{"compound": "low-density amorphous structure of InGaZnO4 at 5.53 grams per cubic centimetre", "system": "Zn atom (bonded to 4 O at 1.93 to 2.05 Å), defect-free, melt-quenched sample 5", "method": "r2SCAN", "remark": "such values missed their lab check; a learned potential made the glass", "C_Q (e²qQ/h) of ⁶⁷Zn [MHz]": 19.4, "η_Q": 0.54}